{"formula": "low-density a-InGaZnO4 model with ρ = 5.53 g·cm⁻³", "case": "In atom (bonded to 5 O and 1 H; to 5 O without the defect; 2.04 Å from the defect) at interstitial H (charge -1; as H on metal; nearest metals In at 1.8 Å, In at 2.0 Å, In at 3.3 Å, Zn at 3.4 Å and Ga at 3.4 Å)", "xc": "LAK on r2SCAN geometries", "remark": "such values missed their lab check, which had only other elements; a learned potential made the glass; usually not the lowest form at this charge", "¹¹⁵In C_Q [MHz]": 163}
{"formula": "amorphous SiO2 surface bearing 4.1 OH groups per nm²", "case": "reaction O-H* + HfI4 → O-HfI3* + HI at a full inhibitor layer of trimethoxy(propyl)silane (bound by Si(nPr)(OMe)3 + H* → SiC5H13O2* + CH4O; 2.8 per nm²), less one molecule per cell,, 1.45 nm² slab cell, gas phase at 10 Pa", "xc": "transition-state theory on ωB97M-V//r2SCAN+rVV10", "remark": "not checked against measurements; one patch of a glass that a learned potential made; the slab has a lower form; with estimated vibrations", "activation energy of the reaction from the adsorbed state, from the local Arrhenius slope at 250 °C [eV]": 0.74, "log10 of the first-order rate constant for reaction of the adsorbed species, in s⁻¹, at 250 °C": 6.0, "log kb (base 10, backward reaction, s⁻¹) at 250 °C": 8.1, "log10 of the reaction probability at 250 °C": 0.0}